Simulation summary

pristine Al(111), surface Al atom (bonded to 8 Al, and to F of the adsorbate; 0.3 Å above the adsorbate-free surface's top heavy atom; one of 2 alike) beside the adsorbed product of the step WF6 → WF5* + F*, surface coverage 0.91 nm⁻² by r²SCAN+rVV10 (remark: the product may have lower forms) → shortest bond length Al-Al 2.79 Å, longest bond length Al-Al 3.01 Å, bond length Al-F (to the adsorbate) 1.68 Å